Calculated properties

## C15 TaV2 (Fd-3m)
r²SCAN results
elastic modulus c11: 268 GPa
elastic modulus c12: 179 GPa
elastic modulus c44: 25.6 GPa